Calculated properties

r²SCAN+rVV10 run on Nb_3 on one layer of hexagonal BN (h-BN), lowest flat-lying form finished: r_min(Nb-Nb) within the cluster = 2.38 Å, shortest adsorbate–N(surface) distance = 2.27 Å, Bader net charge on the supported cluster (positive = electron-deficient) = 1.00 e, Hirshfeld-partitioned net spin moment on the supported cluster = 0.9 μB, adhesion energy from a single-point free-cluster reference at the supported geometry (positive if bound) = 3.24 eV
r²SCAN+rVV10 run on a 6-atom Nb cluster on bare TiN(100), lowest heaped or upright form (remark: the program warned about an electronic state) finished: r_min(Nb-Nb) within the cluster = 2.45 Å, shortest adsorbate–N(surface) distance = 2.04 Å, Bader net charge on the supported cluster (positive = electron-deficient) = 0.90 e, Hirshfeld-partitioned net spin moment on the supported cluster = 1.1 μB, adhesion energy from a single-point free-cluster reference at the supported geometry (positive if bound) = 15.31 eV
r²SCAN+rVV10 run on a 2-atom Nb cluster on Cu(111), lowest flat-lying form finished: r_min(Nb-Nb) within the cluster = 2.13 Å, shortest adsorbate–Cu(surface) distance = 2.52 Å, Bader net charge on the supported cluster (positive = electron-deficient) = 0.90 e, Hirshfeld-partitioned net spin moment on the supported cluster = 0.0 μB, adhesion energy from a single-point free-cluster reference at the supported geometry (positive if bound) = 5.65 eV
r²SCAN+rVV10 run on 6-atom Nb nucleus on a Ru(0001) substrate, lowest flat-lying form finished: r_min(Nb-Nb) within the cluster = 2.75 Å, shortest adsorbate–Ru(surface) distance = 2.32 Å, Bader net charge on the supported cluster (positive = electron-deficient) = 3.61 e, Hirshfeld-partitioned net spin moment on the supported cluster = 0.0 μB, adhesion energy from a single-point free-cluster reference at the supported geometry (positive if bound) = 27.12 eV
r²SCAN+rVV10 run on monolayer MoS2 with an adsorbed Nb_4 cluster, lowest heaped or upright form finished: r_min(Nb-Nb) within the cluster = 2.62 Å, shortest adsorbate–S(surface) distance = 2.33 Å, Bader net charge on the supported cluster (positive = electron-deficient) = 2.52 e, Hirshfeld-partitioned net spin moment on the supported cluster = 1.4 μB, adhesion energy from a single-point free-cluster reference at the supported geometry (positive if bound) = 6.37 eV